formula & symmetry & case & method & remark & result \\
\hline
Ge–O scission in GeH3-OH by HF(aq) & - & 3 added explicit waters, c(etchant) = 1 mol/L, along the associative path & PBE0-D3(BJ)/SMD//B3LYP-D4 & this method missed its lab check; in ωB97M-V/SMD it lies below a neighboring minimum, so is no barrier from that side & G_rel of the 1st TS (Ge–F formation with 2-fold H transfer, 25 °C, separated reactants as reference) 61.5 kJ mol⁻¹; Gibbs free energy of TS2 (2 H transfers) relative to the separated reactants at 25 °C 60.8 kJ mol⁻¹ \\
gas-phase reaction SiMe3(OEt) + NH3 → SiMe3(NH2) + EtOH & - & - & r2SCAN-D4//PBE0-D3(BJ) & not checked against measurements; the barrier from the reactants' complex may be much higher & single-step enthalpy of the transition state relative to separated reactants at 298 K 133.9 kJ mol⁻¹ \\
CHCC* on Al/Ir-terminated IrAl(110) & - & - & r2SCAN+rVV10//rev-vdW-DF2 & the same calculation in rev-vdW-DF2 missed its lab check & ΔE_form (ref. CH4(g) and H2(g)) 5.63 eV \\
antipolar orthorhombic Pbca Hf0.5Zr0.5O2 with an aluminum cation fraction of 6.25% and a compensating oxygen-vacancy concentration of 1.56% of O sites & - & +3% biaxial strain relative to the polar phase's (001) plane, lowest-energy orientation for this phase, one Hf15Zr15Al2O63 SQS cell & PBEsol & not checked against measurements & computed band gap (counting any defect levels) 3.61 eV \\
gaseous ZrClBr & - & name: bromochlorozirconium & ωB97M-V//ωB97X-D3(BJ) & not a one-electron transition, so may not be a spectrum's first strong band & vertical ionization energy 7.41 eV \\
gaseous SiHFBr⁺ & - & singlet, cation of: bromofluorosilyl radical & ωB97X-D3(BJ) & - & zero-point energy 0.344 eV \\
the reaction SiH4* → SiH3* + H* on Mo(110) precovered with 1.7 (CH3)3CN per nm² & - & 1.75 nm² cell & r2SCAN+rVV10//rev-vdW-DF2 & the same calculation in rev-vdW-DF2 missed its lab check on clean surfaces' barriers; no saddle was found on the path & highest energy on the proposed pathway, relative to the vapour-phase reactant -2.92 eV \\
incorporated water (one molecule, as H2O or two hydroxyls) in amorphous In-Ga-Zn-O with [In]:[Ga]:[Zn] = 2:1:1 & - & mean over near-void sites & HSE06 & a learned potential made the glass; not checked against measurements, and a related check on crystals missed & E(2 OH) − E(intact molecule) -0.53 eV \\
amorphous indium gallium zinc oxide with an atomic ratio of In:Ga:Zn = 2:3:1 & - & Ga atom (bonded to 4 O; 3.21 Å from the defect) at interstitial H (charge -1; as a hydroxyl; nearest metals Ga at 2.5 Å, In at 2.5 Å, Ga at 2.6 Å, Ga at 3.0 Å and Ga at 3.0 Å) & r²SCAN & not checked against measurements; a learned potential made the glass; it may ionize in a larger cell; metals trap two of the electrons, and in HSE06 such forms are almost never as stable as charge +1; without the cell's charged background, about 0.2 eV higher per unit of positive charge; with the core hole its sign may differ & initial-state gallium 1s core-electron binding energy minus its mean value in the film without defects 0.30 eV; Ga 1s binding energy shift in the initial-state approximation, relative to the same atom without the defect -0.07 eV \\
CHCCHO adsorbed on Co(0001) & - & - & r2SCAN+rVV10//rev-vdW-DF2 & the same calculation in rev-vdW-DF2 missed its lab check & adsorption energy, with more negative values meaning stronger binding -3.74 eV; formation energy relative to CH4(g), H2O(g) and H2(g) 3.91 eV \\
two-atom system of uncharged N and Ca in free space & - & N → Ca (at rest), vs. E_lab, classical scattering on the repulsive part of V(r), lowest state found & scalar-relativistic r2SCAN & not checked against measurements; the basis may hold a barely bound electron too tightly & Sn at 405 eV 182 eV Å²; Sn at 1349 eV 265 eV Å²; Sn at 4048 eV 313 eV Å² \\
zinc-blende gallium arsenide & F-43m & substitutional manganese impurity at the gallium site, charge state -1, 5 unpaired electrons, free-carrier scattering neglected & HSE06 (partly with r2SCAN force constants) + T-matrix and Boltzmann transport & the same calculation in r2SCAN missed its lab check on dopants that give free carriers; the defect's scattering is probably a little low; leaves out scattering by the defect's spin or reorientation & kL (300 K, defect conc. 1e17 cm⁻³) 46.2 W m⁻¹ K⁻¹; kL (300 K, defect conc. 1e18 cm⁻³) 45.9 W m⁻¹ K⁻¹; phononic thermal conductivity at room temperature with 1 × 10¹⁹ defects per cubic centimetre 43.7 W m⁻¹ K⁻¹; 300 K lattice thermal conductivity at a defect density of 1E20 cm-3 32.8 W m⁻¹ K⁻¹; lattice thermal conductivity at room temperature for a defect concentration of 1 × 10²¹ cm⁻³ 16.2 W m⁻¹ K⁻¹ \\
InF3(01-12) & - & reaction InBr* + F* + HBr(g) → InBr2* + HF(g) at a top In atom (originally bonded to 6 F), lateral cell area of 1.17 nm² & HSE06-D3(BJ)//r2SCAN+rVV10 & not checked against measurements; a state may be metastable & ligand uptake energy (negative = exothermic) -0.21 eV \\
alpha-quartz silica & P3221 & substitutional carbon impurity at the silicon site paired with a copper interstitial, most stable geometry for each charge state & HSEsol & not checked against measurements & V_rel (q = 0) 28.4 Å³ \\
initially bare Cu(111), after adding 9.1 Cl per nm² & - & one impact of a neutral 50 eV Ar atom, incident along the normal, aimed at a point 0.1 Å from the middle of the widest gap between the top atoms, on a line that passes 0.09 Å from Cu 0.5 Å below the top and 1.39 Å from Cu 2.5 Å below the top, slab at 0 K & r2SCAN molecular dynamics & the pseudopotentials make the closest collision's repulsion too high; collision chains can meet their periodic images in this cell; one trajectory, not a mean & kinetic energy of all atoms neither sputtered nor reflected at the end of the run (167 fs) 14.41 eV; rise in the system's potential energy when the run ends at 167 fs 19.46 eV; dissipated energy E_diss from damping that mimics the surrounding solid (end of run, 167 fs) 11.53 eV \\
F on Se's site in free-standing monolayer 1T-ZrSe2 & - & - & r2SCAN+rVV10 & depends on the cell's size; not checked against measurements & E_f(q = 0), F2 gas and solid Se references -2.55 eV \\
bulk ScF3 & Pm-3m & etch reaction ScF3(s) + 3 CH3OH(g) → Sc(OCH3)3(g) + 3 HF(g) & rev-vdW-DF2//r2SCAN+rVV10 & only r2SCAN+rVV10 has a lab check's verdict & overall reaction energy per removed atom 4.81 eV \\
a-Al2O3 with OH coverage of 7.2 nm⁻² & - & F atom (bonded to Al of the surface) of reacted XeF2 (split into Xe (with no bond to the surface) and 2 × F (on Al)), surface coverage 0.90 nm⁻² & r2SCAN on r2SCAN+rVV10 geometries & one small patch, and a learned potential made the glass; the surface is metastable, as it has a lower form; other products may be lower & ground-state Bader charge of F -0.86 e; atoms-in-molecules (AIM) charge on F with the core vacancy present and its charge counted 0.01 e; core-hole-induced increase in the adsorbate's Bader electron count (overestimates CT) 0.12 \\
cubic ordered InAs0.25P0.75 & P-43m & tungsten interstitial, chemically ordered alloy & r2SCAN+rVV10 & - & QTAIM charge of the W atom with the defect in the +3 charge state 0.82 e; QTAIM charge of the W atom with the defect in the 0 charge state 0.58 e \\
*Rh(CH2CHCHCH2) + *O → *Rh(CH2CHCHCH) + *OH on Rh(111) & - & - & rev-vdW-DF2 & this method puts whole depositions too far uphill & energy of reaction with all species adsorbed separately 0.08 eV \\
InGaZnO4 in the amorphous phase & - & Zn atom (bonded to 4 O; 3.72 Å from the defect) at an O vacancy (charge 0; the missing O was bonded to 1 In, 1 Ga and 1 Zn; nearest metals Ga at 1.7 Å, Zn at 1.8 Å, In at 2.4 Å, Zn at 3.2 Å and In at 3.4 Å) & HSE06 on r2SCAN geometries & such values missed their lab check; a learned potential made the glass & ⁶⁷Zn quadrupolar coupling constant C_Q 18.0 MHz \\
*CH2NH2 → *CHNH2 + *H over Ni(111) & - & - & r2SCAN+rVV10//rev-vdW-DF2 & the same calculation in rev-vdW-DF2 missed its lab check & activation barrier relative to the adsorbed reactant 0.54 eV \\
w-ZnO with a 180° domain wall on (11-20) & - & armchair IDB, ε11 = ε22 = +2% (3 = polar axis) & r2SCAN+rVV10 & this method missed its lab check & interfacial expansion normal to the DW 6 pm \\
polar orthorhombic (Pca21) Hf0.5Zr0.5O2 with Al on 6.25% of the cation sites and Ta on 6.25% of the cation sites & - & unstressed, one Hf14Zr14Al2Ta2O64 SQS, uniform polarization inversion, SA-type oxygen displacement across the cation planes, Pbcm structure on the path & r2SCAN+rVV10 & not checked against measurements & polarization reversal barrier 143.3 meV per formula unit; E_reversed − E_initial (dopants fixed in place) 3.3 meV per formula unit; Psp (half the switching charge along c) 74.1 μC/cm2 \\
B1-phase Al0.67Sc0.33N with In occupying 8.33% of cation sites & - & fully relaxed, single Al28Sc16In4N48 SQS & r²SCAN & the same calculation in r2SCAN+rVV10 missed its lab check & energy relative to the wurtzite phase 194.9 meV per formula unit \\
InAs (F-43m) with Be on 6.25% of the In sites (1.1×10²¹ cm⁻³) & - & periodic array of neutral dopants, at the undoped r2SCAN+rVV10 lattice, no spin-orbit coupling & TASK on r2SCAN geometries & not checked against measurements & relative band velocity at EF (doped/undoped, with the dopant-array band-folding correction) 0.96; unfolded spectral weight at the Fermi level 96 %; Be contribution to the band at the Fermi level 0.8 %; replaced-atom character of the undoped band at the Fermi surface 1.6 % \\
otherwise H-terminated Si(110) & - & band of the Si-H stretch of SiH bonded to three Si (2 modes per cell) at the reacting site before the step SiH3Cl(g) → SiH3* + Cl* (at two bonded surface atoms (bare Si and bare Si)), lateral cell size 1.3 nm² & r2SCAN+rVV10 & not checked against measurements; this method's intensities are noisy on Si and Ge, and weak ones by twofold or more & IR intensity per cell from the dynamic dipole normal to the surface 19 km/mol \\
cyclopentadiene dehydrogenation (CpH* → (Cp)* + H*) on Si-terminated NbSi2(10-12) & - & - & RPBE//rev-vdW-DF2 & not checked against measurements & energy of reaction with all species adsorbed separately -0.03 eV \\
amorphous HfO2 with 6.7 OH per nm² & - & Cl atom (bonded to Hf of the surface; accepting an H bond from O) of reacted SOCl2 (split into ClO2S (with O from the slab, on Hf) and Cl (on Hf)), coverage 0.84 per nm² & r2SCAN ΔSCF on r2SCAN+rVV10 geometries & not checked against measurements; one small patch, and a learned potential made the glass; other products may be lower & chemical shift ΔEb of the chlorine 2p3/2 binding energy relative to chlorine bonded to sulfur in SOCl2 vapour -4.47 eV; ΔBE_initial(Cl 2p3/2) vs. Cl bonded to S in SOCl2(g) -3.20 eV; electronic relaxation part of the chlorine 2p3/2 XPS shift, referenced to Cl attached to S in SOCl2 vapour -1.27 eV \\
two-atom system of uncharged Sb and Tl in free space & - & lowest-energy state found, zero impact parameter, as a function of c.m. collision energy & scalar-relativistic r2SCAN & not checked against measurements & apsis of the collision at 300 eV 1.038 angstrom; apsis of the collision at 1000 eV 0.777 angstrom; apsis of the collision at 3000 eV 0.571 angstrom \\
the reaction CH3Cl* → CH3* + Cl* on Si-terminated CoSi2(111) & - & - & harmonic transition-state theory on optB88-vdW//rev-vdW-DF2 & the same calculation in rev-vdW-DF2 missed its lab check on barriers & log₁₀ of the forward rate constant kf (s⁻¹) at 200 °C 1.5; log₁₀ of the forward rate constant kf (s⁻¹) at 300 °C 3.3; log₁₀ of the forward rate constant kf (s⁻¹) at 400 °C 4.5; log₁₀(k_−1/s⁻¹), reverse step, per site with θ = 1 for each reacting adsorbate, T = 300 °C -7.0; log10 of the fraction of gas-phase collisions with the surface that lead to reaction at 300 °C -8.3 \\
gas-phase dissociative electron attachment e⁻ + Sn(tBu)(NMe2)3 → Sn(NMe2)3 + tBu⁻ & - & - & ωB97M-V//ωB97X-D3(BJ) & not checked against measurements & thermochemical threshold Eth(0 K) 2.43 eV \\